Simulation summary

Formula & Symmetry & Case & Theory & Remark & Result \\
\hline
HfTiNbSn & - & (110) film, about 12 Å thick, with Pb for the outermost Sn & HSE12+SOC & - & calculated band gap 0.00 eV \\
La2Pt3NiSi4 & C222 & - & HSE & - & density of states within about 0.4 eV of the Fermi level 0.396 states/eV per atom \\
Ti7Ni3 & P63mc & - & HSE & - & density of states within about 0.4 eV of the Fermi level 0.852 states/eV per atom \\
Ba3Cu6SiGe2 & C2/m & - & r2SCAN+SOC & doubtful: it includes the strain energy of another functional's geometry & energy of mixing from BaCu2Si and BaCu2Ge in the R-3m structure 0.255 meV/atom \\